DFT results

With r2SCAN, we obtain for Ba<sub>3</sub>Al (space group Pnma) a magnetisation of 0.056 T and a spin polarisation at Fermi level of -89 %.
With r2SCAN+rVV10, we obtain for RbTcH<sub>2</sub>Cl<sub>8</sub> (space group P-1) a magnetisation of 0.078 T and a spin polarisation at Fermi level of 100 %.
With r2SCAN, we obtain for Ba<sub>8</sub>SrIn<sub>2</sub> (space group Imm2) a magnetisation of 0.002 T and a spin polarisation at Fermi level of 74 %.
Calculations on Cs2KVF6 (space group R-3m) with r2SCAN+U yield a magnetisation of 0.13 T.
Calculations on ScFe<sub>3</sub>B<sub>2</sub> (space group P6/mmm) with r2SCAN yield a magnetisation of 0.85 T and a spin polarisation at Fermi level of -52 %.
Calculations on Mo4Co2C (space group Fd-3m) with r2SCAN yield a magnetisation of 0.24 T and a spin polarisation at Fermi level of 35 %.
With r2SCAN, we obtain for Rb<sub>3</sub>Cr(O<sub>2</sub>)<sub>4</sub> (space group I-42m) a magnetisation of 0.061 T.
With r2SCAN+rVV10, we obtain for Cs<sub>2</sub>NpO<sub>2</sub>Cl<sub>4</sub> (dicesium neptunyl tetrachloride) (space group I4/mmm) a magnetisation of 0.044 T.
With r2SCAN, we obtain for PtCrSnO<sub>6</sub> (space group P4<sub>2</sub>nm) a magnetisation of 0.24 T.
With r2SCAN, we obtain for UPu<sub>2</sub>S<sub>6</sub> (space group Immm) a magnetisation of 0.57 T and a spin polarisation at Fermi level of 100 %.
Calculations on Rb<sub>4</sub>BaPu<sub>3</sub>O<sub>12</sub> (space group R-3) with r2SCAN+U yield a magnetisation of 0.20 T.
Calculations on C₄H₅EuN₂O₇S (space group P2₁/c, monoclinic) with r2SCAN+rVV10 yield a magnetisation of 0.33 T and a spin polarisation at Fermi level of 72 %.
Calculations on Hf3CuZn8 (space group R3m) with r2SCAN yield a magnetisation of 0.11 T and a spin polarisation at Fermi level of -15 %.
Calculations on K<sub>3</sub>Ca<sub>2</sub>VF<sub>9</sub> (space group P-3m1) with r2SCAN+U yield a magnetisation of 0.14 T.
Calculations on Y<sub>5</sub>Rh<sub>2</sub>O<sub>12</sub> (space group C2/m) with r2SCAN yield a magnetisation of 0.14 T and a spin polarisation at Fermi level of -100 %.
Calculations on RbEuZrF<sub>7</sub> (space group Cmcm) with r2SCAN yield a magnetisation of 0.45 T.